Calculations on N at the O position (NO) in c-In2O3 (charge -1) with DFT (r2SCAN) yield an on-site force constant of N along the softest direction of 13.1 eV/Å², a N self-force constant in the principal direction of intermediate stiffness of 14.1 eV/Å² and an on-site force constant of N along the stiffest direction of 22.6 eV/Å².